Computed values

1. SrCdBiH (space group P4/nmm): mTASK average electron effective mass 0.19 m_0
2. CsKCAs2 (space group C2/m), periodic 4/4 multilayer: HSE06 (remark: doubtful) average electron effective mass 1.24 m_0